Calculated properties

NaLaTi$_{2}$O$_{6}$ (#121), ε_[001] = -0.75%, uniaxial; PBE; theoretical min. direct gap: 2.000 eV
delafossite CuInO2 (R-3m), -1.6% biaxial strain in the (11-20) plane; SevenNet-l3i5 (machine-learned potential); min. optical phonon freq. at Γ (imag. as negative): 120.0 cm-1
ReAsF (#187); optB86b-vdW; N(E) within ~0.2 eV of E$_{F}$: 0.742 states/eV per atom
TaReS$_{2}$Se$_{2}$ (#187); LDA; N(E) within ~0.2 eV of E$_{F}$: 0.764 states/eV per atom
NbMo3S8 (Imm2), +2.4% biaxial strain in the (010) plane; PBE+D3(BJ); unit-cell edge length a: 3.268 angstrom; unit-cell parameter b: 23.70 angstrom; lattice constant c: 5.664 angstrom; ρ: 4.825 g/cm³; mean nearest-neighbour (NN) spacing: 2.425 angstrom; smallest first-neighbour distance of niobium: 2.451 angstrom
pyrite-type ZnSe$_{2}$ (#205); HSE06; theoretical min. direct gap: 1.885 eV
wurtzite InSb, under +1.5% shear between [1$\bar{1}$00] and [11$\bar{2}$0]; PBE; E$_{strain}$: 0.404 meV per atom; τ: 0.266 GPa
ordered Cd$_{0.5}$Hg$_{0.5}$S (#156); r²SCAN+D3(BJ); volume: 25.5 Å³/atom